Calculated properties

When the (20-1) surface of Mg3Os2O8 (C2/m) is calculated with DFT (r2SCAN), the surface energy per unit area is 1.1 J/m^2.
We ran DFT (r2SCAN) on the ThAl$_2$SrO$_6$ (11-20) surface (R32, #155) and found that its surface energy per unit area is 1.5 J/m^2.
When the Pt$_5$Ta$_4$Ge$_5$ (132) surface (I-4, #82) is calculated with DFT (r2SCAN) (remark: may be polar), the surface energy per unit area is 2.0 J/m^2.
When the (112) surface of Ga2SnBi2 (I4/mmm) is calculated with RPBE (remark: perhaps lowered by a distortion), the surface energy per unit area is 0.2 J/m^2.
We ran DFT (r2SCAN) on the Pt$_3$Ni$_2$Mn (0001) surface (P-3m1, #164) and found that its surface energy per unit area is 1.4 J/m^2.
When the V$_3$NbO$_{10}$ (001) surface (Pmn2$_1$, #31) is calculated with DFT (r2SCAN), the surface energy per unit area is 0.5 J/m^2.
When the CsNO$_3$ (01-12) surface (R3m, #160) is calculated with r²SCAN+rVV10 (remark: may be polar), the surface energy per unit area is 0.3 J/m^2.
We ran DFT (r2SCAN) on the Si$_{39}$C$_{41}$ (001) surface (I-4m2, #119) (remark: may be polar) and found that its surface energy per unit area is 3.9 J/m^2.
We ran r²SCAN+rVV10 on the (010) surface of LiGdHg7Zn7Se8S8 (Cm) and found that its surface energy per unit area is 0.6 J/m^2.
When the Ta$_2$Zr$_3$Si$_3$C (11-20) surface (P6$_3$/mcm, #193) is calculated with DFT (r2SCAN), the surface energy per unit area is 2.4 J/m^2.
When the (01-15) surface of PbZrO3 (R3c) is calculated with DFT (r2SCAN), the surface energy per unit area is 1.1 J/m^2.
We ran DFT (r2SCAN) on the W$_3$AlN$_6$ (10-13) surface (P6$_3$/mcm, #193) and found that its surface energy per unit area is 1.1 J/m^2.
We ran DFT (r2SCAN) on the HgMgAs$_4$ (131) surface (F222, #22) (remark: perhaps lowered by a distortion) and found that its surface energy per unit area is 0.5 J/m^2.
When the Ga$_4$Au$_3$Ba (201) surface (P4/mmm, #123) is calculated with DFT (r2SCAN), the surface energy per unit area is 0.8 J/m^2.
We ran r²SCAN+rVV10 on the PdRbCsGe$_2$ (11-1) surface (C2, #5) and found that its surface energy per unit area is 0.4 J/m^2.
When the BaCN$_2$ (11-23) surface (R-3m, #166) is calculated with r²SCAN+rVV10 (remark: perhaps lowered by a distortion), the surface energy per unit area is 0.4 J/m^2.
When the (211) surface of HoPd2Ge (Pnma) is calculated with DFT (r2SCAN), the surface energy per unit area is 1.4 J/m^2.
When the (211) surface of Nb16Co16AlGe12Si3 (I-43m) (no spin) is calculated with DFT (r2SCAN), the surface energy per unit area is 2.7 J/m^2.
When the W$_2$In$_6$TeO$_{18}$ (01-11) surface (P321, #150) is calculated with DFT (r2SCAN), the surface energy per unit area is 1.2 J/m^2.
When the Al$_3$FeSi$_2$ (100) surface (Pbcn, #60) (spin-restricted) is calculated with DFT (r2SCAN), the surface energy per unit area is 1.4 J/m^2.
We ran DFT (r2SCAN) on the (001) surface of Mg5InRhSn11O30 (Cm) (remark: may be polar) and found that its surface energy per unit area is 1.2 J/m^2.
When the C15 Cr$_2$Ti (110) surface (spin-restricted) is calculated with DFT (r2SCAN), the surface energy per unit area is 3.3 J/m^2.
We ran r²SCAN+rVV10 on the (100) surface of RuIrTe4 (P21/c) and found that its surface energy per unit area is 0.9 J/m^2.
When the (210) surface of CsScRu(CN)6 (F-43m) is calculated with DFT (r2SCAN) (remark: perhaps lowered by a distortion), the surface energy per unit area is 0.8 J/m^2.